PET-OMAD-S (machine-learned potential) run on 2H-SnS2 (P-3m1) (remark: doubtful: it includes the strain energy of another functional's geometry) finished: E_form = -0.43 eV atom⁻¹ [experimental value: formation enthalpy -40 kcal/mol, or -0.578 eV/atom (berndtite)]
DFT-PBE run on ordered Cd0.2Zn0.8S0.2Te0.8 (Imm2, no. 44), (100) slab, 4.3 Å film finished: computed lowest direct bandgap = 2.289 eV
r2SCAN+rVV10 run on Lu3ScAu4Sn4 (P-43m, no. 215) finished: Hill shear modulus = 50.59 GPa, modulus of elasticity (Hill average) = 130.0 GPa, frequency of the highest optical mode at Γ in the computed cell = 220.1 cm-1, E_mix (ref. ScAuSn and LuAuSn, both F-43m) = 2.184 meV/atom, isotropic Poisson ratio (VRH) = 0.285, vL (polycrystal) = 3.930 km/s
DFT-PBEsol run on Hf3TaC4 (P-43m, no. 215) finished: crystallographic density Dx = 10.54 g/cm3, average nearest-neighbor distance = 2.105 Å, unit cell dimension a = 4.939 Å, average distance between Hf and its 4 nearest neighbours = 2.163 Å, average distance between Ta and its 4 nearest neighbours = 2.070 Å
DFT (LDA) run on ordered W0.5Mo0.5S1.75Te0.25 (P3m1, no. 156), neutral Mo on the W site (next to 6 S), 36-atom cell finished: computed energy gap between occupied and unoccupied states = 0.076 eV
DFT-PBEsol run on ordered Sc0.5Ga0.25Al0.25N (P4/mmm, no. 123), (110) slab, 8.7 Å film finished: surface energy per unit area = 1.08 J m-2
MACE-MPA-0 (machine-learned potential) run on ordered CsMgBr0.5ClI1.5 (Pm, no. 6) finished: E_form = -1.71 eV atom⁻¹
DFT-PBE run on SnGe2N4 (P2_1/m, no. 11) finished: effective mass of electrons = 0.18 m_0
r2SCAN+D3(BJ) run on NbMoS4 (Cm, no. 8) finished: electronic density of states near the Fermi level (within about 0.2 eV) = 0.461 states/eV per atom
DFT-PBEsol run on cubic ReO3 (Pm-3m), N substituting for O, 1 in 24 (remark: doubtful) finished: electronic density of states near the Fermi level (within about 0.4 eV) = 0.219 states/eV per atom
DFT-PBEsol run on ScZnAlO4 (R3m, no. 160), neutral missing Zn atom, 28-atom cell, from the pure elements finished: formation enthalpy = 5.94 eV
DFT-PBE run on BiSbS3, Sn substituting for Bi in a sheet, 1 in 4 finished: work function φ = 5.55 eV
r2SCAN+rVV10 run on ScGe2SbTe5 (P3m1) finished: unit cell dimension a = 4.204 Å, cell length c = 17.09 Å
PET-OMat-S (machine-learned potential) run on zinc-blende ZnTe finished: bulk modulus K = 41 GPa [experimental value: bulk modulus 50.9 GPa]
DFT (LDA) run on ordered GaTe0.5Se0.5 (R3m, no. 160), 2D form, 3 layers (remark: doubtful) finished: EA = 4.27 eV
PBE+D3(BJ) run on SnBi2Sb2Te7 (P-3m1, no. 164), Si atom occupying a Sb lattice site, 25% Si (remark: doubtful: the result may have an error that comes from the set-up or the analysis) finished: cell length c = 23.71 Å, average nearest-neighbor distance at the 6-coordinate dopant site = 2.993 Å, relative change in mean atomic volume = -1.808 %
HSE06@PBE run on ordered Ge0.5Si0.5O2 (C222_1, no. 20) finished: computed lowest direct bandgap = 6.141 eV
DFT-PBEsol run on Si3H, neutral Si vacancy (site 3 of 3) in a sheet, 32-atom cell finished: separation of the outermost nuclei along the surface normal = 10.03 Å, mean radial displacement of the defect's first coordination shell (positive outward) = -0.420 Å, largest displacement magnitude among host-lattice atoms = 1.164 Å
PBE+D3 run on Hg2PBr (R3m, no. 160) (remark: doubtful: it includes the strain energy of another functional's geometry) finished: E_form = -0.14 eV atom⁻¹
PET-OMAD-S (machine-learned potential) run on α-GeS (remark: doubtful: it includes the strain energy of another functional's geometry) finished: E_form = -0.31 eV atom⁻¹ [experimental value: formation enthalpy -69 kJ/mol (298 K)]
r2SCAN+D3(BJ)-ATM run on SnGeO4 (P2/c) finished: computed largest eigenvalue gap in the neighborhood of the Fermi level = 2.419 eV, computed energy gap between occupied and unoccupied states = 2.419 eV
DFT-PBE run on theta-Al2O3, (100) slab, 11.6 Å film finished: surface energy per unit area = 0.61 J m-2 [experimental value: Al2O3 (phase not stated): mean surface energy 0.905 J/m² (polycrystal)]
DFT-HSE06 run on SrLa2P2Cl2 (Cc, no. 9) finished: computed largest eigenvalue gap in the neighborhood of the Fermi level = 1.775 eV, computed energy gap between occupied and unoccupied states = 1.775 eV
DFT-PBEsol run on ordered Mg0.5Cd0.5S0.5Se0.5 (P3m1, no. 156), In atom occupying a Cd lattice site, 1 in 9 finished: substitution energy = 0.93 eV